{"formula": "yttrium indium nitride Y2InN", "sg": "Cmcm", "xc": "HSE06", "theoretical band gap Eg [eV]": 0.0}
{"formula": "Ag3In2(PO4)3", "sg": "C2/c", "xc": "HSE06", "theoretical band gap Eg [eV]": 3.1}
{"formula": "gadolinium tantalum oxide GdTa3O9", "sg": "Pnma", "xc": "HSE06", "theoretical band gap Eg [eV]": 4.3}
{"formula": "Zn2SiSe4", "sg": "I-42m", "xc": "HSE06", "theoretical band gap Eg [eV]": 3.2}